Calculated properties

Q: What does LAK on r²SCAN geometries give for an O atom (bonded to 1 Ga and 3 Zn; to 2 Ga and 2 Zn without the defect; 3.44 Å from the defect) at interstitial H (charge -1; as a hydroxyl; nearest metals In at 2.5 Å, Ga at 2.6 Å, In at 2.8 Å, In at 2.8 Å and Zn at 2.9 Å) in a-InGaZnO$_4$ at a low density of 5.53 g/cm³ (remark: such values missed their lab check; a learned potential made the glass; it may ionize in a larger cell; metals trap two of the electrons, and in HSE06 such forms are almost never as stable as charge +1)?
A: The C_Q(¹⁷O) is -2.01 MHz.